Calculated properties

MgNiSi [P4/nmm] by LDA → lowest optical phonon at the zone centre (negative if imaginary) 165.7 cm⁻¹
AuGaSTe [I2$_{1}$2$_{1}$2$_{1}$] by PBEsol → calculated band gap 0.00 eV